Compound; System; Functional; Remark; Result
bare Cu(111); ordered monolayer of the amine C4H11N (R-NH2 → RNH2*, R = butyl), 3.64 molecules per nm², 1 per cell; r2SCAN+rVV10 on rev-vdW-DF2 geometries; "this kind of calculation missed its lab check; such changes were mostly too negative"; ΔWF upon coating -2.49 eV
pristine α-Al2O3(0001); ordered monolayer of the alcohol C8H18O (R-OH → RO* + H*, R = octyl, H* on a surface anion), 3.41 molecules per nm², 2 per cell; rev-vdW-DF2; "this kind of calculation missed its lab check; such changes were mostly too negative; protons moved, so the layer isn't quite the equation's product; a surface atom has sunk, which raises the work function, and another form may be as low"; work function shift relative to the uncoated surface, from the vacuum potential step in the absence of band bending -0.41 eV